Task: estimate the r2SCAN+rVV10 result for NbTl2Na3Se6 (C2/m).
Answer: thallium 6s occupation number per atom 1.5, centre of gravity of the occupied Tl 6s states with respect to the Fermi energy -5.36 eV, thallium 6p occupation number per atom 1.4, niobium 4d occupation number per atom 3.8, selenium 4p occupation number per atom 4.7 and centre of gravity of the occupied Se 4p states with respect to the Fermi energy -2.43 eV

Q: What does r²SCAN give for InAu4Ti3 (P4/mmm)?
A: The real permittivity ε′ at 633 nm is -3.4 and the dielectric loss factor ε″ at 633 nm wavelength is 17.

Task: estimate the r2SCAN+rVV10 result for Sn2Mg2As3P (C2).
Answer: mean net atomic charge of Mg from Bader analysis 1.60 e, mean net atomic charge of Sn from Bader analysis 0.90 e, mean net atomic charge of As from Bader analysis -1.22 e and mean net atomic charge of P from Bader analysis -1.35 e

Task: estimate the r2SCAN shifted to the HSE06 gap result for IrBiY2O8 (Cmmm).
Answer: computed E_onset − Eg 0.04 eV, direct absorption edge (α = 10 μm⁻¹) 2.41 eV, α at 589 nm (direct transitions only) 0.00 per μm and ideal PCE at 0.5 μm absorber thickness (direct transitions only) 15.9 %